First-principles data

1. monoclinic Mg4La6BC in No. 12: SevenNet-0 (machine-learned potential) max. Γ phonon freq. (computed cell) 336.1 cm⁻¹, ΔH_mix relative to Mg2La3C (Cmmm) and Mg2La3B (Cmmm) -4.976 meV per atom
2. cubic ZrPtPd4 in No. 216: PBEsol max. Γ phonon freq. (computed cell) 358.6 cm⁻¹, Voigt-Reuss-Hill Poisson ratio ν_VRH 0.326, speed of sound (longitudinal, polycrystalline) 5.011 km s⁻¹, transverse sound velocity v_t of the polycrystalline aggregate 2.548 km s⁻¹, Debye temperature Θ_D from the average sound velocity 338.6 K
3. tetragonal SrCaZn2Cl8 in No. 82: PBEsol+D3(BJ) max. Γ phonon freq. (computed cell) 305.1 cm⁻¹, ΔH_mix relative to SrZnCl4 (I41/a) and CaZnCl4 (I41/a) 3.086 meV per atom
4. Li3Ce2C4O12F in P63/mmc: SevenNet-0 (machine-learned potential) max. Γ phonon freq. (computed cell) 1447 cm⁻¹
5. monoclinic BaSb2O4 in No. 12: MACE-MPA-0+D3(BJ) (machine-learned potential) max. Γ phonon freq. (computed cell) 705.8 cm⁻¹
6. CoInAgCu2 in Cmcm: MACE-MPA-0 (machine-learned potential) max. Γ phonon freq. (computed cell) 209.5 cm⁻¹
7. tetragonal Sn3SiO8 in No. 115: MACE-MPA-0 (machine-learned potential) max. Γ phonon freq. (computed cell) 995.0 cm⁻¹
8. orthorhombic Ba2LaAcO4I2 in No. 38: optPBE-vdW max. Γ phonon freq. (computed cell) 533.2 cm⁻¹, ΔH_mix relative to BaAcO2I (I4mm) and BaLaO2I (I4mm) -0.814 meV per atom